Relaxed structures from a DFT study of CeO2 (Fm-3m); fluorite-type structure, in tension along [100]

They can include metastable forms, forms that only their symmetry keeps from distorting, and reference structures, such as a clean host or a free molecule. Many lattices were held, and may come from another functional.

The crystal (CeO2), relaxed in r2SCAN with its tensile strain held at 1% and its other strains free:
{"group": "I4/mmm", "cell": {"a": 3.838, "c": 5.494}, "sites": [["Ce", "2a", 0, 0, 0], ["O", "4d", 0, 0.5, 0.25]]}

The crystal (CeO2), relaxed in r2SCAN with its tensile strain held at 2.5% and its other strains free:
{"group": "I4/mmm", "cell": {"a": 3.825, "c": 5.576}, "sites": [["Ce", "2a", 0, 0, 0], ["O", "4d", 0, 0.5, 0.25]]}

The crystal (CeO2), relaxed in r2SCAN with its tensile strain held at 5% and its other strains free:
{"group": "I4/mmm", "cell": {"a": 3.806, "c": 5.712}, "sites": [["Ce", "2a", 0, 0, 0], ["O", "4d", 0, 0.5, 0.25]]}

The crystal (CeO2), relaxed in r2SCAN with its tensile strain held at 7.5% and its other strains free:
{"group": "I4/mmm", "cell": {"a": 3.789, "c": 5.848}, "sites": [["Ce", "2a", 0, 0, 0], ["O", "4d", 0, 0.5, 0.25]]}

The crystal (CeO2), relaxed in r2SCAN with its tensile strain held at 10% and its other strains free:
{"group": "I4/mmm", "cell": {"a": 3.773, "c": 5.984}, "sites": [["Ce", "2a", 0, 0, 0], ["O", "4d", 0, 0.5, 0.25]]}

The crystal (CeO2), relaxed in r2SCAN with its tensile strain held at 12.5% and its other strains free:
{"group": "I4/mmm", "cell": {"a": 3.76, "c": 6.12}, "sites": [["Ce", "2a", 0, 0, 0], ["O", "4d", 0, 0.5, 0.25]]}

The crystal (CeO2), relaxed in r2SCAN with its tensile strain held at 15% and its other strains free:
{"group": "I4/mmm", "cell": {"a": 3.747, "c": 6.256}, "sites": [["Ce", "2a", 0, 0, 0], ["O", "4d", 0, 0.5, 0.25]]}

The crystal (CeO2), relaxed in r2SCAN with its tensile strain held at 17.5% and its other strains free:
{"group": "I4/mmm", "cell": {"a": 3.738, "c": 6.392}, "sites": [["Ce", "2a", 0, 0, 0], ["O", "4d", 0, 0.5, 0.25]]}

The crystal (CeO2), relaxed in r2SCAN with its tensile strain held at 20% and its other strains free:
{"group": "I4/mmm", "cell": {"a": 3.73, "c": 6.528}, "sites": [["Ce", "2a", 0, 0, 0], ["O", "4d", 0, 0.5, 0.25]]}

The crystal (CeO2), relaxed in r2SCAN with its tensile strain held at 22.5% and its other strains free:
{"group": "I4/mmm", "cell": {"a": 3.724, "c": 6.664}, "sites": [["Ce", "2a", 0, 0, 0], ["O", "4d", 0, 0.5, 0.25]]}

The crystal (CeO2), relaxed in r2SCAN with its tensile strain held at 25% and its other strains free:
{"group": "I4/mmm", "cell": {"a": 3.719, "c": 6.8}, "sites": [["Ce", "2a", 0, 0, 0], ["O", "4d", 0, 0.5, 0.25]]}

The crystal (CeO2), relaxed in r2SCAN with its tensile strain held at 27.5% and its other strains free:
{"group": "I4/mmm", "cell": {"a": 3.717, "c": 6.936}, "sites": [["Ce", "2a", 0, 0, 0], ["O", "4d", 0, 0.5, 0.25]]}

The crystal (CeO2), relaxed in r2SCAN with its tensile strain held at 30% and its other strains free:
{"group": "I4/mmm", "cell": {"a": 3.715, "c": 7.072}, "sites": [["Ce", "2a", 0, 0, 0], ["O", "4d", 0, 0.5, 0.25]]}

The crystal (CeO2), relaxed in r2SCAN with its tensile strain held at 32.5% and its other strains free:
{"group": "I4/mmm", "cell": {"a": 3.715, "c": 7.208}, "sites": [["Ce", "2a", 0, 0, 0], ["O", "4d", 0, 0.5, 0.25]]}

The crystal (CeO2), relaxed in r2SCAN with its tensile strain held at 35% and its other strains free:
{"group": "I4/mmm", "cell": {"a": 3.717, "c": 7.344}, "sites": [["Ce", "2a", 0, 0, 0], ["O", "4d", 0, 0.5, 0.25]]}

The crystal (CeO2), relaxed in r2SCAN with its tensile strain held at 37.5% and its other strains free:
{"group": "I4/mmm", "cell": {"a": 3.721, "c": 7.48}, "sites": [["Ce", "2a", 0, 0, 0], ["O", "4d", 0, 0.5, 0.25]]}

The crystal (CeO2), relaxed in r2SCAN with its tensile strain held at 40% and its other strains free:
{"group": "I4/mmm", "cell": {"a": 3.727, "c": 7.616}, "sites": [["Ce", "2a", 0, 0, 0], ["O", "4d", 0, 0.5, 0.25]]}

The crystal (CeO2), relaxed in r2SCAN with its tensile strain held at 42.5% and its other strains free:
{"group": "I4/mmm", "cell": {"a": 3.732, "c": 7.752}, "sites": [["Ce", "2a", 0, 0, 0], ["O", "4d", 0, 0.5, 0.25]]}

The crystal (CeO2), relaxed in r2SCAN with its tensile strain held at 45% and its other strains free:
{"group": "I4/mmm", "cell": {"a": 3.738, "c": 7.888}, "sites": [["Ce", "2a", 0, 0, 0], ["O", "4d", 0, 0.5, 0.25]]}

The crystal (CeO2), relaxed in r2SCAN with its tensile strain held at 50% and its other strains free:
{"group": "I4/mmm", "cell": {"a": 3.754, "c": 8.16}, "sites": [["Ce", "2a", 0, 0, 0], ["O", "4d", 0, 0.5, 0.25]]}

The crystal (CeO2), relaxed in r2SCAN with its tensile strain held at 52.5% and its other strains free:
{"group": "I4/mmm", "cell": {"a": 3.761, "c": 8.296}, "sites": [["Ce", "2a", 0, 0, 0], ["O", "4d", 0, 0.5, 0.25]]}

The crystal (CeO2), relaxed in r2SCAN with its tensile strain held at 55% and its other strains free:
{"group": "I4/mmm", "cell": {"a": 3.765, "c": 8.432}, "sites": [["Ce", "2a", 0, 0, 0], ["O", "4d", 0, 0.5, 0.25]]}

The crystal (CeO2), relaxed in r2SCAN with its tensile strain held at 57.5% and its other strains free:
{"group": "I4/mmm", "cell": {"a": 3.77, "c": 8.568}, "sites": [["Ce", "2a", 0, 0, 0], ["O", "4d", 0, 0.5, 0.25]]}

The crystal (CeO2), relaxed in r2SCAN with its tensile strain held at 47.5% and its other strains free:
{"group": "I4/mmm", "cell": {"a": 3.745, "c": 8.024}, "sites": [["Ce", "2a", 0, 0, 0], ["O", "4d", 0, 0.5, 0.25]]}

The crystal (CeO2), relaxed in PBEsol with its tensile strain held at 1% and its other strains free:
{"group": "I4/mmm", "cell": {"a": 3.81, "c": 5.455}, "sites": [["Ce", "2a", 0, 0, 0], ["O", "4d", 0, 0.5, 0.25]]}

The crystal (CeO2), relaxed in PBEsol with its tensile strain held at 2.5% and its other strains free:
{"group": "I4/mmm", "cell": {"a": 3.797, "c": 5.536}, "sites": [["Ce", "2a", 0, 0, 0], ["O", "4d", 0, 0.5, 0.25]]}

The crystal (CeO2), relaxed in PBEsol with its tensile strain held at 5% and its other strains free:
{"group": "I4/mmm", "cell": {"a": 3.777, "c": 5.671}, "sites": [["Ce", "2a", 0, 0, 0], ["O", "4d", 0, 0.5, 0.25]]}

The crystal (CeO2), relaxed in PBEsol with its tensile strain held at 7.5% and its other strains free:
{"group": "I4/mmm", "cell": {"a": 3.759, "c": 5.806}, "sites": [["Ce", "2a", 0, 0, 0], ["O", "4d", 0, 0.5, 0.25]]}

The crystal (CeO2), relaxed in PBEsol with its tensile strain held at 10% and its other strains free:
{"group": "I4/mmm", "cell": {"a": 3.743, "c": 5.941}, "sites": [["Ce", "2a", 0, 0, 0], ["O", "4d", 0, 0.5, 0.25]]}

The crystal (CeO2), relaxed in PBEsol with its tensile strain held at 12.5% and its other strains free:
{"group": "I4/mmm", "cell": {"a": 3.728, "c": 6.076}, "sites": [["Ce", "2a", 0, 0, 0], ["O", "4d", 0, 0.5, 0.25]]}

The crystal (CeO2), relaxed in PBEsol with its tensile strain held at 15% and its other strains free:
{"group": "I4/mmm", "cell": {"a": 3.714, "c": 6.211}, "sites": [["Ce", "2a", 0, 0, 0], ["O", "4d", 0, 0.5, 0.25]]}

The crystal (CeO2), relaxed in PBEsol with its tensile strain held at 17.5% and its other strains free:
{"group": "I4/mmm", "cell": {"a": 3.702, "c": 6.346}, "sites": [["Ce", "2a", 0, 0, 0], ["O", "4d", 0, 0.5, 0.25]]}

The crystal (CeO2), relaxed in PBEsol with its tensile strain held at 20% and its other strains free:
{"group": "I4/mmm", "cell": {"a": 3.694, "c": 6.481}, "sites": [["Ce", "2a", 0, 0, 0], ["O", "4d", 0, 0.5, 0.25]]}

The crystal (CeO2), relaxed in PBEsol with its tensile strain held at 22.5% and its other strains free:
{"group": "I4/mmm", "cell": {"a": 3.687, "c": 6.616}, "sites": [["Ce", "2a", 0, 0, 0], ["O", "4d", 0, 0.5, 0.25]]}

The crystal (CeO2), relaxed in PBEsol with its tensile strain held at 25% and its other strains free:
{"group": "I4/mmm", "cell": {"a": 3.681, "c": 6.751}, "sites": [["Ce", "2a", 0, 0, 0], ["O", "4d", 0, 0.5, 0.25]]}

The crystal (CeO2), relaxed in PBEsol with its tensile strain held at 27.5% and its other strains free:
{"group": "I4/mmm", "cell": {"a": 3.677, "c": 6.886}, "sites": [["Ce", "2a", 0, 0, 0], ["O", "4d", 0, 0.5, 0.25]]}

The crystal (CeO2), relaxed in PBEsol with its tensile strain held at 30% and its other strains free:
{"group": "I4/mmm", "cell": {"a": 3.674, "c": 7.021}, "sites": [["Ce", "2a", 0, 0, 0], ["O", "4d", 0, 0.5, 0.25]]}

The crystal (CeO2), relaxed in PBEsol with its tensile strain held at 32.5% and its other strains free:
{"group": "I4/mmm", "cell": {"a": 3.672, "c": 7.156}, "sites": [["Ce", "2a", 0, 0, 0], ["O", "4d", 0, 0.5, 0.25]]}

The crystal (CeO2), relaxed in PBEsol with its tensile strain held at 35% and its other strains free:
{"group": "I4/mmm", "cell": {"a": 3.672, "c": 7.291}, "sites": [["Ce", "2a", 0, 0, 0], ["O", "4d", 0, 0.5, 0.25]]}

The crystal (CeO2), relaxed in PBEsol with its tensile strain held at 37.5% and its other strains free:
{"group": "I4/mmm", "cell": {"a": 3.674, "c": 7.426}, "sites": [["Ce", "2a", 0, 0, 0], ["O", "4d", 0, 0.5, 0.25]]}

The crystal (CeO2), relaxed in PBEsol with its tensile strain held at 40% and its other strains free:
{"group": "I4/mmm", "cell": {"a": 3.675, "c": 7.561}, "sites": [["Ce", "2a", 0, 0, 0], ["O", "4d", 0, 0.5, 0.25]]}

The crystal (CeO2), relaxed in PBEsol with its tensile strain held at 42.5% and its other strains free:
{"group": "I4/mmm", "cell": {"a": 3.679, "c": 7.696}, "sites": [["Ce", "2a", 0, 0, 0], ["O", "4d", 0, 0.5, 0.25]]}

The crystal (CeO2), relaxed in PBEsol with its tensile strain held at 45% and its other strains free:
{"group": "I4/mmm", "cell": {"a": 3.685, "c": 7.831}, "sites": [["Ce", "2a", 0, 0, 0], ["O", "4d", 0, 0.5, 0.25]]}

The crystal (CeO2), relaxed in PBEsol with its tensile strain held at 52.5% and its other strains free:
{"group": "I4/mmm", "cell": {"a": 3.693, "c": 8.236}, "sites": [["Ce", "2a", 0, 0, 0], ["O", "4d", 0, 0.5, 0.25]]}

The crystal (CeO2), relaxed in PBEsol with its tensile strain held at 55% and its other strains free:
{"group": "I4/mmm", "cell": {"a": 3.689, "c": 8.371}, "sites": [["Ce", "2a", 0, 0, 0], ["O", "4d", 0, 0.5, 0.25]]}

The crystal (CeO2), relaxed in PBEsol with its tensile strain held at 57.5% and its other strains free:
{"group": "I4/mmm", "cell": {"a": 3.676, "c": 8.506}, "sites": [["Ce", "2a", 0, 0, 0], ["O", "4d", 0, 0.5, 0.25]]}

The crystal (CeO2), relaxed in PBEsol with its tensile strain held at 50% and its other strains free:
{"group": "I4/mmm", "cell": {"a": 3.692, "c": 8.101}, "sites": [["Ce", "2a", 0, 0, 0], ["O", "4d", 0, 0.5, 0.25]]}

The crystal (CeO2), relaxed in PBEsol with its tensile strain held at 47.5% and its other strains free:
{"group": "I4/mmm", "cell": {"a": 3.687, "c": 7.966}, "sites": [["Ce", "2a", 0, 0, 0], ["O", "4d", 0, 0.5, 0.25]]}

The crystal (CeO2), relaxed in RPBE with its tensile strain held at 1% and its other strains free:
{"group": "I4/mmm", "cell": {"a": 3.887, "c": 5.564}, "sites": [["Ce", "2a", 0, 0, 0], ["O", "4d", 0, 0.5, 0.25]]}

The crystal (CeO2), relaxed in RPBE with its tensile strain held at 2.5% and its other strains free:
{"group": "I4/mmm", "cell": {"a": 3.876, "c": 5.647}, "sites": [["Ce", "2a", 0, 0, 0], ["O", "4d", 0, 0.5, 0.25]]}

The crystal (CeO2), relaxed in RPBE with its tensile strain held at 5% and its other strains free:
{"group": "I4/mmm", "cell": {"a": 3.858, "c": 5.784}, "sites": [["Ce", "2a", 0, 0, 0], ["O", "4d", 0, 0.5, 0.25]]}

The crystal (CeO2), relaxed in RPBE with its tensile strain held at 7.5% and its other strains free:
{"group": "I4/mmm", "cell": {"a": 3.842, "c": 5.922}, "sites": [["Ce", "2a", 0, 0, 0], ["O", "4d", 0, 0.5, 0.25]]}

The crystal (CeO2), relaxed in RPBE with its tensile strain held at 10% and its other strains free:
{"group": "I4/mmm", "cell": {"a": 3.827, "c": 6.06}, "sites": [["Ce", "2a", 0, 0, 0], ["O", "4d", 0, 0.5, 0.25]]}

The crystal (CeO2), relaxed in RPBE with its tensile strain held at 12.5% and its other strains free:
{"group": "I4/mmm", "cell": {"a": 3.818, "c": 6.197}, "sites": [["Ce", "2a", 0, 0, 0], ["O", "4d", 0, 0.5, 0.25]]}

The crystal (CeO2), relaxed in RPBE with its tensile strain held at 15% and its other strains free:
{"group": "I4/mmm", "cell": {"a": 3.806, "c": 6.335}, "sites": [["Ce", "2a", 0, 0, 0], ["O", "4d", 0, 0.5, 0.25]]}

The crystal (CeO2), relaxed in RPBE with its tensile strain held at 17.5% and its other strains free:
{"group": "I4/mmm", "cell": {"a": 3.799, "c": 6.473}, "sites": [["Ce", "2a", 0, 0, 0], ["O", "4d", 0, 0.5, 0.25]]}

The crystal (CeO2), relaxed in RPBE with its tensile strain held at 20% and its other strains free:
{"group": "I4/mmm", "cell": {"a": 3.793, "c": 6.611}, "sites": [["Ce", "2a", 0, 0, 0], ["O", "4d", 0, 0.5, 0.25]]}

The crystal (CeO2), relaxed in RPBE with its tensile strain held at 22.5% and its other strains free:
{"group": "I4/mmm", "cell": {"a": 3.79, "c": 6.748}, "sites": [["Ce", "2a", 0, 0, 0], ["O", "4d", 0, 0.5, 0.25]]}

The crystal (CeO2), relaxed in RPBE with its tensile strain held at 25% and its other strains free:
{"group": "I4/mmm", "cell": {"a": 3.786, "c": 6.886}, "sites": [["Ce", "2a", 0, 0, 0], ["O", "4d", 0, 0.5, 0.25]]}

The crystal (CeO2), relaxed in RPBE with its tensile strain held at 27.5% and its other strains free:
{"group": "I4/mmm", "cell": {"a": 3.785, "c": 7.024}, "sites": [["Ce", "2a", 0, 0, 0], ["O", "4d", 0, 0.5, 0.25]]}

The crystal (CeO2), relaxed in RPBE with its tensile strain held at 30% and its other strains free:
{"group": "I4/mmm", "cell": {"a": 3.787, "c": 7.161}, "sites": [["Ce", "2a", 0, 0, 0], ["O", "4d", 0, 0.5, 0.25]]}

The crystal (CeO2), relaxed in RPBE with its tensile strain held at 32.5% and its other strains free:
{"group": "I4/mmm", "cell": {"a": 3.791, "c": 7.299}, "sites": [["Ce", "2a", 0, 0, 0], ["O", "4d", 0, 0.5, 0.25]]}

The crystal (CeO2), relaxed in RPBE with its tensile strain held at 35% and its other strains free:
{"group": "I4/mmm", "cell": {"a": 3.797, "c": 7.437}, "sites": [["Ce", "2a", 0, 0, 0], ["O", "4d", 0, 0.5, 0.25]]}

The crystal (CeO2), relaxed in RPBE with its tensile strain held at 37.5% and its other strains free:
{"group": "I4/mmm", "cell": {"a": 3.804, "c": 7.575}, "sites": [["Ce", "2a", 0, 0, 0], ["O", "4d", 0, 0.5, 0.25]]}

The crystal (CeO2), relaxed in RPBE with its tensile strain held at 40% and its other strains free:
{"group": "I4/mmm", "cell": {"a": 3.804, "c": 7.712}, "sites": [["Ce", "2a", 0, 0, 0], ["O", "4d", 0, 0.5, 0.25]]}

The crystal (CeO2), relaxed in RPBE with its tensile strain held at 42.5% and its other strains free:
{"group": "I4/mmm", "cell": {"a": 3.817, "c": 7.85}, "sites": [["Ce", "2a", 0, 0, 0], ["O", "4d", 0, 0.5, 0.25]]}

The crystal (CeO2), relaxed in RPBE with its tensile strain held at 47.5% and its other strains free:
{"group": "I4/mmm", "cell": {"a": 3.839, "c": 8.125}, "sites": [["Ce", "2a", 0, 0, 0], ["O", "4d", 0, 0.5, 0.25]]}

The crystal (CeO2), relaxed in RPBE with its tensile strain held at 50% and its other strains free:
{"group": "I4/mmm", "cell": {"a": 3.845, "c": 8.263}, "sites": [["Ce", "2a", 0, 0, 0], ["O", "4d", 0, 0.5, 0.25]]}

The crystal (CeO2), relaxed in RPBE with its tensile strain held at 52.5% and its other strains free:
{"group": "I4/mmm", "cell": {"a": 3.855, "c": 8.401}, "sites": [["Ce", "2a", 0, 0, 0], ["O", "4d", 0, 0.5, 0.25]]}

The crystal (CeO2), relaxed in RPBE with its tensile strain held at 55% and its other strains free:
{"group": "I4/mmm", "cell": {"a": 3.868, "c": 8.539}, "sites": [["Ce", "2a", 0, 0, 0], ["O", "4d", 0, 0.5, 0.25]]}

The crystal (CeO2), relaxed in RPBE with its tensile strain held at 45% and its other strains free:
{"group": "I4/mmm", "cell": {"a": 3.826, "c": 7.988}, "sites": [["Ce", "2a", 0, 0, 0], ["O", "4d", 0, 0.5, 0.25]]}
